Calculated properties

crystal; space group; method; remark; highest phonon wavenumber at q = 0 (without LO–TO splitting) [cm^-1]
Ti₃Mo₂Zn; P4/mmm; PET-OMat-S (machine-learned potential); without LO-TO splitting; 278
TiRu₂Ni₃Al₄; P4mm; SevenNet-l3i5 (machine-learned potential); without LO-TO splitting; 440